iron metagermanate in No. 51 by DFT-LDA => magnetic moment 0.80 μB/atom
ordered MnIn0.5Al0.5 in No. 123 by WC => magnetic moment 1.20 μB/atom
Ag2CdVS2Te2 in Fmm2 by PBEsol+SOC => magnetic moment 0.13 μB/atom
TiFe2Al in Fm-3m by r2SCAN meta-GGA => magnetic moment 0.24 μB/atom [experiment: TiFe2Al (phase not stated): saturation moment per atom 0.0275 μB (4.2 K)]
TiWS2Te2 in No. 187, uniaxial [11-20] strain of +1% by HSE06 hybrid DFT (remark: doubtful: the cells may be in different spin or electronic states, so their differences needn't come from the stated change) => magnetic moment 0.00 μB/atom
Heusler-type trimanganese silicide, uniaxial [001] strain of -1.2% by AM05+SOC (remark: doubtful) => magnetic moment 0.28 μB/atom
Fe5W3 in No. 155 by r²SCAN+rVV10 => magnetic moment 1.23 μB/atom
CoNi3 in No. 166 by OFR2 => magnetic moment 0.89 μB/atom [experiment: Co0.25Ni0.75 (alloy, fcc, Fm-3m): saturation moment per atom 0.876 μB (298 K)]
nickel niobate in No. 12 by vdW-DF => magnetic moment 0.22 μB/atom
Cr6PdPtN2 in No. 225, +2.25% [001]/[110] shear strain by HSE06 hybrid DFT => magnetic moment 1.36 μB/atom
MoCuAl2 in No. 123 by MS2 => magnetic moment 0.14 μB/atom
MnIn in Pm-3m by HSE06 hybrid DFT (remark: not the ground state) => magnetic moment 0.00 μB/atom